Computed values

Formula; Space group; Method; Formation enthalpy [eV/atom]
CaAu2In; Fm-3m; r2SCAN+rVV10; -0.63
PdZn8In7P8S8; R3m; B3LYP; -0.59